CrPt3Se8 [C2/m] by HSE12s → calculated band gap 0.00 eV
C3Nb2Ta4 [P3m1] by HISS+SOC → calculated band gap 0.00 eV